Simulation summary

Cr2GeC MAX phase in No. 194, (20-21) surface plane; DFT-r2SCAN; surface formation energy: 1.68 J m-2
K2CuBi in Cmcm, (100) surface; DFT-r2SCAN; surface formation energy: 0.21 J m-2
Bi2Sr3O in No. 63, (110) surface plane; r2SCAN+rVV10; surface formation energy: 0.65 J m-2
Ni3GaGe4Si in Imm2, (101) surface, no spin; DFT-r2SCAN; surface formation energy: 0.93 J m-2
Mo7Nb in No. 123, (103) surface plane; DFT-r2SCAN; surface formation energy: 3.31 J m-2
Ba3AgSbO6 in R-3c, (12-32) surface; DFT-r2SCAN; surface formation energy: 0.90 J m-2
Cu3Ac in No. 71, (130) surface plane; r2SCAN+rVV10; surface formation energy: 1.14 J m-2
ordered Mg0.5Cd0.5SnAs2 in No. 82, (101) surface plane; r2SCAN+rVV10 (remark: may be polar); surface formation energy: 0.84 J m-2
Zn12CuTlS14 in No. 1, (-111) surface plane; DFT-r2SCAN (remark: may be polar); surface formation energy: 0.62 J m-2
Pa2Pb2O7 in No. 227, (111) surface plane; DFT-r2SCAN; surface formation energy: 0.59 J m-2
La5Si3 in P63/mcm, (10-12) surface; DFT-r2SCAN; surface formation energy: 0.81 J m-2
ZnO in No. 71, (100) surface plane; DFT-r2SCAN; surface formation energy: 0.60 J m-2
GdW3N72 in No. 143, (01-12) surface plane; r2SCAN+rVV10 (remark: perhaps lowered by a distortion); surface formation energy: 0.12 J m-2
Pa3LuN4 in No. 129, (111) surface plane; DFT-PBEsol; surface formation energy: 1.91 J m-2
Sn2InCuIr2Ta2Hf in No. 44, (100) surface plane; DFT-r2SCAN; surface formation energy: 2.13 J m-2
Al2In2PtPd7 in No. 6, (001) surface plane; r2SCAN+rVV10; surface formation energy: 1.71 J m-2
SnSi9 in P2/c, (001) surface; DFT-r2SCAN (remark: may be polar); surface formation energy: 1.26 J m-2
Mg13InTe7Se7 in R3, (10-11) surface; DFT-r2SCAN; surface formation energy: 0.50 J m-2
CdAl6B10 in P-6m2, (0001) surface; DFT-r2SCAN; surface formation energy: 0.40 J m-2
Sc2Ba2O5 in No. 65, (001) surface plane; DFT-r2SCAN; surface formation energy: 0.87 J m-2
BeNi2Ta in No. 194, (10-11) surface plane, non-spin-polarized; DFT-PBEsol; surface formation energy: 2.93 J m-2
BaScHf2N4 in P4/nmm, (001) surface; DFT-r2SCAN; surface formation energy: 0.55 J m-2
RhNiEr3Si4 in No. 174, (11-21) surface plane, non-spin-polarized; r2SCAN+rVV10; surface formation energy: 1.58 J m-2
NiMoB in No. 62, (001) surface plane, non-spin-polarized; DFT-r2SCAN; surface formation energy: 3.20 J m-2
Hf23TiO24N16 in Pmm2, (010) surface; DFT-r2SCAN; surface formation energy: 1.31 J m-2
Re4VB3 in No. 140, (101) surface plane; DFT-PBEsol; surface formation energy: 3.19 J m-2
Cu2Ni3Hf in No. 160, (01-12) surface plane, non-spin-polarized; DFT-r2SCAN; surface formation energy: 2.23 J m-2
Zr3N in No. 167, (10-10) surface plane; DFT-r2SCAN; surface formation energy: 2.04 J m-2
ZnCa2GeO5 in No. 62, (010) surface plane; DFT-PBEsol; surface formation energy: 0.64 J m-2
TiIr in Cmcm, (010) surface; DFT-r2SCAN; surface formation energy: 1.89 J m-2
In4Ni14MgSbN4 in No. 11, (10-1) surface plane, non-spin-polarized; DFT-r2SCAN; surface formation energy: 1.17 J m-2
InAgGeS4 in No. 62, (100) surface plane; DFT-r2SCAN; surface formation energy: 0.32 J m-2